Computed values

* zirconium hafnium oxide (Zr$_{3}$HfO$_{8}$) (space group R-3m, #166): PBEsol formation energy -3.55 eV atom⁻¹
* Pt-Ni-Ag-Cu compound Pt$_{2}$NiAg$_{2}$Cu$_{7}$ (space group Pmmm, #47), at p = 8 GPa: PBEsol longest Ag–neighbour distance in the first coordination sphere 2.705 Å, volume strain ε$_{V}$ -3.949 %